First-principles data

1. ZnTe in R3m: DFT (LDA) energy difference ΔE with respect to the wurtzite phase -5.28 meV atom⁻¹
2. rock-salt CdS in Fm-3m: LDA (VWN) (remark: doubtful: it includes the strain energy of another functional's geometry) energy difference ΔE with respect to the wurtzite phase 71.80 meV atom⁻¹
3. rock-salt CdTe in Fm-3m: DFT (LDA) (remark: doubtful: it includes the strain energy of another functional's geometry) energy difference ΔE with respect to the wurtzite phase 97.90 meV atom⁻¹
4. BP in P63/mmc: PET-MAD-S 1.6 (machine-learned potential) energy difference ΔE with respect to the wurtzite phase 1419 meV atom⁻¹
5. SiC in P63/mmc: revPBE (remark: doubtful: it includes the strain energy of another functional's geometry) energy difference ΔE with respect to the wurtzite phase 797.9 meV atom⁻¹
6. rock-salt ZnO in Fm-3m: SCAN (remark: doubtful: it includes the strain energy of another functional's geometry) energy difference ΔE with respect to the wurtzite phase 122.3 meV atom⁻¹
7. rock-salt CdSe: MS2 (remark: doubtful: it includes the strain energy of another functional's geometry) energy difference ΔE with respect to the wurtzite phase 97.64 meV atom⁻¹
8. BN in P-6m2: DFT (LDA) energy difference ΔE with respect to the wurtzite phase 44.68 meV atom⁻¹